We ran r²SCAN on lead dioxide (space group Fm3̄m) (under 4.5 GPa pressure) and found that its DOS within ~0.2 eV of E_F is 0.228 states/eV per atom and its mean Fermi velocity ⟨v_F⟩ is 2.170 10⁵ m/s.

When chromium diarsenide (space group C2/m) is calculated with HSE06, the DOS within ~0.2 eV of E_F is 0.145 states/eV per atom.

We ran rMS-RPBEl on Ti₅Mg₃ (space group Cmmm) and found that its DOS within ~0.2 eV of E_F is 1.469 states/eV per atom.

When NiPt₂Cu₃ (space group Pmmm) is calculated with PBEsol, the DOS within ~0.2 eV of E_F is 0.836 states/eV per atom, the spin polarisation near the Fermi level is -33.70 %, the G_H is 72.58 GPa, the Young's modulus (Voigt–Reuss–Hill average) is 195.6 GPa, the highest spin moment of any atom is 0.639 μ_B and the Poisson's ratio (Voigt–Reuss–Hill average) is 0.347.

When Nb₂MoCu (space group P4/mmm) is calculated with r²SCAN, the DOS within ~0.2 eV of E_F is 0.803 states/eV per atom and the mean Fermi velocity ⟨v_F⟩ is 3.620 10⁵ m/s.

We ran r2SCAN+SOC on V₂WSi₆ (space group C222) and found that its DOS within ~0.2 eV of E_F is 0.420 states/eV per atom.

We ran r²SCAN on half-Heusler HoNiBi and found that its DOS within ~0.2 eV of E_F is 2.603 states/eV per atom, its mean Fermi velocity ⟨v_F⟩ is 0.745 10⁵ m/s, its spin polarisation near the Fermi level is -86.55 % and its highest spin moment of any atom is 3.684 μ_B.

We ran vdW-DF-C09 on Sr₂Os₄GeP₃ (space group Amm2) and found that its DOS within ~0.2 eV of E_F is 0.389 states/eV per atom.

When RuCo₂NiGe₄ (space group Pm) is calculated with PBEsol, the DOS within ~0.2 eV of E_F is 0.468 states/eV per atom, the spin polarisation near the Fermi level is -25.69 % and the highest spin moment of any atom is 0.526 μ_B.

When V₂Re₇ (space group P3̄m1) is calculated with r2SCAN+SOC, the DOS within ~0.2 eV of E_F is 0.754 states/eV per atom.

We ran WC on Y2NiAl4Ge2 (space group I4/mmm) (-3.6% biaxial strain in the (110) plane) and found that its DOS within ~0.2 eV of E_F is 0.349 states/eV per atom.

We ran r²SCAN on WTi (space group Cmm2) (lattice fixed to that of WMo) and found that its DOS within ~0.2 eV of E_F is 1.261 states/eV per atom.

We ran SCAN+rVV10 on Hf₅Sb (space group Cmmm) (under 0.5 GPa pressure) and found that its DOS within ~0.2 eV of E_F is 0.960 states/eV per atom.

We ran TASK on Ta₅W₄Mo (space group P4/mmm) (-1.5% strain applied along the [110] axis) and found that its DOS within ~0.2 eV of E_F is 0.643 states/eV per atom.

When Rh4CuAl5 (space group P4/mmm) (+2.4% biaxial strain in the (001) plane) is calculated with WC (remark: doubtful), the DOS within ~0.2 eV of E_F is 0.356 states/eV per atom.

When IrCoRhAl₄ (space group Amm2) (-2% (001) biaxial strain) is calculated with BEEF-vdW, the DOS within ~0.2 eV of E_F is 0.409 states/eV per atom, the strain energy is 12.97 meV atom⁻¹ and the ⟨σ_∥⟩ (tension positive) is -7.385 GPa.

We ran PBEsol on In₂Al₂PAs₃ (space group Cmmm) and found that its DOS within ~0.2 eV of E_F is 0.469 states/eV per atom.

When NbRu2Ni (space group P4/mmm) (-2.4% biaxial strain in the (100) plane) is calculated with PBEsol, the DOS within ~0.2 eV of E_F is 0.817 states/eV per atom, the mean Fermi velocity ⟨v_F⟩ is 4.327 10⁵ m/s, the strain energy is 22.94 meV atom⁻¹ and the ⟨σ_∥⟩ (tension positive) is -11.61 GPa.

We ran LDA on NbSn₂SSe₅ (space group P3m1) (under 6 GPa pressure) and found that its DOS within ~0.2 eV of E_F is 0.254 states/eV per atom.

When La₂Ru₂CPb₂ (space group C2/m) (under 2 GPa pressure) is calculated with HSE06, the DOS within ~0.2 eV of E_F is 0.393 states/eV per atom.

We ran r²SCAN on MoIrSi (space group P6̄2m) and found that its DOS within ~0.2 eV of E_F is 0.808 states/eV per atom.

We ran r²SCAN on FeNi₂Au (space group R3̄m) and found that its DOS within ~0.2 eV of E_F is 0.856 states/eV per atom, its mean Fermi velocity ⟨v_F⟩ is 3.815 10⁵ m/s, its spin polarisation near the Fermi level is -67.16 % and its highest spin moment of any atom is 3.138 μ_B.

When FeCo₃Cd₄ (space group P4/mmm) is calculated with OFR2, the DOS within ~0.2 eV of E_F is 0.640 states/eV per atom, the spin polarisation near the Fermi level is -41.68 % and the highest spin moment of any atom is 2.690 μ_B.

When ZrPdSi (space group P6₃mc) is calculated with LDA, the DOS within ~0.2 eV of E_F is 0.280 states/eV per atom.